Computed values

monoclinic HfO2 (P21/c), P on O's site, on the O site with 4 Hf neighbours at a mean 2.20 Å, net spin 0 μB at charge +5 and 1 μB at charge +4, in a metastable form at charge +5 by DD-r²SCAN (remark: it has rearranged away from the named sites; one charge is never the lowest (negative U); an unsure charge correction; the host also self-traps holes; such values missed their lab check) → vertical emission energy if radiative (hole capture at charge +4) 0.42 eV, vertical photoionization energy (hole release from charge +5) 5.08 eV